Calculated properties

Q: What does revPBE+D3(BJ) give for a freestanding sheet of Cd2 Cl6 Mg1 [P3̄1m, trigonal] (1-layer-thick film)?
A: The electron effective mass is 1.56 m_e.

Q: What does LAK give for Al3InGa2As6 [P1] (remark: doubtful)?
A: The electron effective mass is 0.12 m_e.

Q: What does LDA give for In1 N2 Sc1 [P3m1, trigonal]?
A: The electron effective mass is 0.22 m_e.

Task: estimate the PBEsol result for In1 N6 Sc3 Y2 [C2/m, monoclinic].
Answer: electron effective mass 0.32 m_e

Q: What does PBE give for Cd2 Mg1 S3 Te1 Zn1 [Pm, monoclinic]?
A: The electron effective mass is 0.15 m_e.

Task: estimate the PBE+D3(BJ) result for a sheet of SnPtS2Se2 [P2/m] (2 layers).
Answer: electron effective mass 1.21 m_e

Q: What does r²SCAN give for Ag1 Cl6 Cs1 K1 Sb1 [F4̄3m, cubic]?
A: The electron effective mass is 0.36 m_e.

Q: What does SCAN give for a freestanding sheet of α-GeSe [Pnma, orthorhombic] (3 layers thick) (remark: doubtful)?
A: The electron effective mass is 2.01 m_e.

Task: estimate the r²SCAN result for Hf1 O8 Sn1 Zn4 [F4̄3m, cubic].
Answer: electron effective mass 0.25 m_e

Q: What does vdW-DF2 give for MgZn3Sn2Si2N8 [C2]?
A: The electron effective mass is 0.21 m_e.

Task: estimate the PBEsol result for Ga1 O3 Sc1 [R32, rhombohedral].
Answer: electron effective mass 0.44 m_e

Q: What does PBEsol give for As1 Co1 P1 [P2₁, monoclinic] (remark: doubtful)?
A: The electron effective mass is 1.19 m_e.